Calculations on Gd2InLi2Sn (space group P-6m2) with r2SCAN yield a calculated band gap of 0.0 eV.

Calculations on C2VW (space group R3m) with r2SCAN yield a calculated band gap of 0.0 eV.

Calculations on Hg6Si2Sm7 (space group I4/mmm) with r2SCAN (remark: 4f levels left out) yield a calculated band gap of 0.0 eV.

Calculations on B2Re2Y (space group Fddd) (no spin) with r2SCAN yield a calculated band gap of 0.0 eV.

Calculations on AlFeRuTa (space group F-43m) with r2SCAN yield a calculated band gap of 0.5 eV.

With HSE06, we obtain for Cl6CsSbXe (space group F-43m) a calculated band gap of 3.3 eV.

With HSE06, we obtain for SrTaBO5 (space group C2/c) a calculated band gap of 4.7 eV.

With DD-r2SCANH, we obtain for Mg3O12Sc2Si3 (space group I-42d) a calculated band gap of 8.6 eV.

Calculations on Na2S3Si (space group Cmc2_1) with HSE06 yield a calculated band gap of 4.2 eV.

With HSE06, we obtain for As2CuF7 (space group Cm) a calculated band gap of 3.9 eV.

Calculations on BIr (space group Cmcm) (no spin) with r2SCAN yield a calculated band gap of 0.0 eV.

Calculations on CsCl-type CsI with DD-RSH-CAM with spin-orbit coupling yield a calculated band gap of 6.1 eV. Measurements on CsI (Pm-3m) find a band gap of 6.1 eV (CsCl type).